Computed values

amorphous SiO2 with 4.1 OH per nm², band of the Hf-Cl stretch of Cl bonded to Hf (mixed with the torsion of OH bonded to Si; one mode per cell) at the reacting site after the step O-H* + HfCl4 → O-HfCl3* + HCl, 1.5 nm² cell by r2SCAN+rVV10 (remark: such values missed their lab check in r2SCAN+rVV10; one small patch, and a learned potential made the glass; the product may have lower forms) -> harm. freq. 394 cm-1, harmonic frequency ω of the deuterated analog (D for H) 395 cm-1
diamond cubic Si, S_{Si}-O_{i}, charge 0, Cs symmetry, local vibrational mode: the highest of 2, an asymmetric Si-O-Si stretch by HSE06 at r2SCAN's lattice -> harmonic vibrational frequency (64-site supercell, single k-point) 940 cm-1